First-principles data

melt-quenched amorphous Se$_{41}$Ge$_{23}$As$_{18}$Sb$_{18}$ by r²SCAN (remark: a learned potential made the glass) -> ε(0) 17.8
melt-quenched amorphous Al$_{2}$O$_{3}$-doped SiO$_{2}$ (17 mol% Al$_{2}$O$_{3}$) by HSE (remark: a learned potential made the glass) -> theoretical gap with tail states 5.94 eV
melt-quenched amorphous S$_{71}$Se$_{19}$Ge$_{5}$Te$_{5}$ by r2SCAN with HSE06's shift (remark: a learned potential made the glass; this method failed a lab check: Tauc gap, between like materials) -> theoretical Tauc band gap 1.98 eV
melt-quenched amorphous La$_{2}$O$_{3}$/Al$_{2}$O$_{3}$/P$_{2}$O$_{5}$-doped SiO$_{2}$ (7.1 mol% La$_{2}$O$_{3}$, 5.9 mol% Al$_{2}$O$_{3}$ and 5.3 mol% P$_{2}$O$_{5}$) by r2SCAN with HSE06's shift (remark: a learned potential made the glass) -> refractive index at a wavelength of 633 nm 1.555
melt-quenched amorphous Al$_{2}$O$_{3}$-MgO-La$_{2}$O$_{3}$ (42.9 mol% Al$_{2}$O$_{3}$ and 7.5 mol% La$_{2}$O$_{3}$, balance MgO) by r2SCAN+rVV10 (remark: a learned potential made the glass) -> density (d) 3.563 g/cm3, elastic modulus (E) 124 GPa, average coordination number of the cations 4.79, mean bond length 1.980 Å, formation energy per atom (E$_{form}$) -3.20 eV atom⁻¹
melt-quenched amorphous As$_{38}$Te$_{37}$Ge$_{25}$ by r2SCAN with HSE06's shift (remark: a learned potential made the glass; this method failed a lab check: Tauc gap, between like materials) -> theoretical Tauc band gap 0.663 eV
melt-quenched amorphous ZrO$_{2}$-HfO$_{2}$-Ta$_{2}$O$_{5}$ (31.6 mol% HfO$_{2}$ and 13 mol% Ta$_{2}$O$_{5}$, balance ZrO$_{2}$) by r2SCAN+rVV10 (remark: a learned potential made the glass) -> density (d) 7.337 g/cm3, elastic modulus (E) 140 GPa, average coordination number of the cations 6.55, mean bond length 2.107 Å, formation energy per atom (E$_{form}$) -3.53 eV atom⁻¹
amorphous Al76Ti24 oxide by r2SCAN+rVV10 (remark: a learned potential made the glass) -> density (d) 3.393 g/cm3, elastic modulus (E) 147 GPa, average coordination number of the cations 4.93, mean bond length 1.850 Å, formation energy per atom (E$_{form}$) -3.23 eV atom⁻¹
melt-quenched amorphous Zr$_{0.61}$Hf$_{0.23}$Al$_{0.16}$O$_{1.06}$N$_{0.57}$ by r2SCAN with HSE06's shift (remark: a learned potential made the glass) -> theoretical Tauc band gap 3.54 eV, refractive index at a wavelength of 633 nm 2.379
amorphous Zr50Ti35Ba15 oxide by r²SCAN (remark: a learned potential made the glass) -> ε(0) 21.0
melt-quenched amorphous HfO$_{2}$-SrO-SiO$_{2}$ (16 mol% SrO and 15 mol% SiO$_{2}$, balance HfO$_{2}$) by r²SCAN (remark: a learned potential made the glass) -> ε(0) 14.8
melt-quenched amorphous Sb$_{36}$Se$_{31}$As$_{19}$Ge$_{14}$ by r2SCAN with HSE06's shift (remark: a learned potential made the glass; this method failed a lab check: Tauc gap, between like materials) -> theoretical Tauc band gap 0.571 eV
melt-quenched amorphous La$_{0.89}$Hf$_{0.11}$O$_{0.88}$N$_{0.45}$ by r²SCAN (remark: a learned potential made the glass) -> ε(0) 26.7
amorphous Ge45Se38Te17 by r2SCAN+rVV10 (remark: a learned potential made the glass) -> density (d) 4.925 g/cm3, elastic modulus (E) 26.1 GPa, average coordination number 2.88, mean bond length 2.534 Å, formation energy per atom (E$_{form}$) -0.0879 eV atom⁻¹
amorphous Si52N25C23 at 2.590 g/cm³ by r2SCAN with HSE06's shift (remark: a learned potential made the glass; this method failed a lab check: refractive index) -> refractive index at a wavelength of 633 nm 2.748
melt-quenched amorphous Si$_{0.56}$Al$_{0.44}$O$_{0.91}$N$_{0.58}$ by r²SCAN (remark: a learned potential made the glass) -> ε(0) 7.30
melt-quenched amorphous Si$_{50}$Se$_{38}$Ge$_{12}$ by r2SCAN with HSE06's shift (remark: a learned potential made the glass; this method failed a lab check: Tauc gap, between like materials) -> theoretical Tauc band gap 1.52 eV
amorphous Sn75Si25 oxide by r2SCAN with HSE06's shift (remark: a learned potential made the glass) -> theoretical Tauc band gap 2.68 eV, refractive index at a wavelength of 633 nm 1.924
amorphous Si64Sr29Al7 oxide by r2SCAN+rVV10 (remark: a learned potential made the glass) -> density (d) 3.058 g/cm3, elastic modulus (E) 64.0 GPa, average coordination number of the cations 4.83, mean bond length 2.036 Å, formation energy per atom (E$_{form}$) -3.13 eV atom⁻¹
melt-quenched amorphous Si$_{0.56}$Ba$_{0.34}$B$_{0.1}$O$_{1.07}$N$_{0.36}$ by r2SCAN with HSE06's shift (remark: a learned potential made the glass) -> theoretical Tauc band gap 5.08 eV, refractive index at a wavelength of 633 nm 1.716
melt-quenched amorphous GeO$_{2}$-TiO$_{2}$-Al$_{2}$O$_{3}$-TeO$_{2}$ (22.7 mol% TiO$_{2}$, 19.6 mol% TeO$_{2}$ and 3.1 mol% Al$_{2}$O$_{3}$, balance GeO$_{2}$) by r2SCAN with HSE06's shift (remark: a learned potential made the glass) -> theoretical Tauc band gap 4.15 eV, refractive index at a wavelength of 633 nm 1.927
melt-quenched amorphous Ta$_{2}$O$_{5}$/ZrO$_{2}$-doped HfO$_{2}$ (15.6 mol% Ta$_{2}$O$_{5}$ and 9.2 mol% ZrO$_{2}$) by r2SCAN with HSE06's shift (remark: a learned potential made the glass) -> theoretical Tauc band gap 4.91 eV, refractive index at a wavelength of 633 nm 2.129
melt-quenched amorphous SiO$_{2}$-La$_{2}$O$_{3}$-B$_{2}$O$_{3}$ (23.6 mol% La$_{2}$O$_{3}$ and 3.8 mol% B$_{2}$O$_{3}$, balance SiO$_{2}$) by r²SCAN (remark: a learned potential made the glass) -> ε(0) 10.8
melt-quenched amorphous Se$_{55}$Sb$_{36}$As$_{9}$ by r2SCAN with HSE06's shift (remark: a learned potential made the glass) -> refractive index at a wavelength of 1550 nm 3.362
melt-quenched amorphous S$_{51}$Ge$_{23}$As$_{20}$In$_{6}$ by r2SCAN with HSE06's shift (remark: a learned potential made the glass; this method failed a lab check: Tauc gap, between like materials) -> theoretical Tauc band gap 1.52 eV
a-Fe$_{73}$B$_{19}$Ta$_{8}$ by r²SCAN (remark: a learned potential made the glass) -> density (d) 8.580 g/cm3, average coordination number 12.3, mean bond length 2.519 Å, formation energy per atom (E$_{form}$) 0.0269 eV atom⁻¹
melt-quenched amorphous Al$_{2}$O$_{3}$-La$_{2}$O$_{3}$-HfO$_{2}$-ZrO$_{2}$ (29 mol% Al$_{2}$O$_{3}$, 23.7 mol% La$_{2}$O$_{3}$ and 10.7 mol% ZrO$_{2}$, balance HfO$_{2}$) by r²SCAN (remark: a learned potential made the glass) -> ε(0) 18.0
a-Fe$_{65}$Zr$_{18}$Ni$_{12}$Al$_{5}$ by r²SCAN (remark: a learned potential made the glass) -> density (d) 7.333 g/cm3, average coordination number 12.5, mean bond length 2.701 Å, formation energy per atom (E$_{form}$) -0.0161 eV atom⁻¹
melt-quenched amorphous Te$_{80}$In$_{13}$Ge$_{7}$ by r2SCAN+rVV10 (remark: a learned potential made the glass) -> density (d) 5.695 g/cm3, elastic modulus (E) 21.1 GPa, average coordination number 2.74, mean bond length 2.825 Å, formation energy per atom (E$_{form}$) -0.0322 eV atom⁻¹
melt-quenched amorphous Si$_{0.73}$Al$_{0.27}$O$_{1.36}$N$_{0.34}$ by r2SCAN with HSE06's shift (remark: a learned potential made the glass) -> theoretical Tauc band gap 5.97 eV, refractive index at a wavelength of 633 nm 1.633
melt-quenched amorphous Nb$_{2}$O$_{5}$-doped TiO$_{2}$ (22.7 mol% Nb$_{2}$O$_{5}$) by r2SCAN+rVV10 (remark: a learned potential made the glass) -> density (d) 4.217 g/cm3, elastic modulus (E) 98.1 GPa, average coordination number of the cations 5.70, mean bond length 1.957 Å, formation energy per atom (E$_{form}$) -3.10 eV atom⁻¹
melt-quenched amorphous Si$_{0.91}$N$_{0.09}$ (ρ = 2.375 g/cm³) by r2SCAN with HSE06's shift (remark: a learned potential made the glass; this method failed a lab check: refractive index) -> refractive index at a wavelength of 633 nm 4.171